DFT results

crystal	symmetry	functional	remark	energy of mixing from Li2GeS3 and Li2GeSe3 in the Cc structure [meV/atom]
Li₂GeSeS₂	Cc, #9	PBEsol	doubtful: it includes the strain energy of another functional's geometry	10.34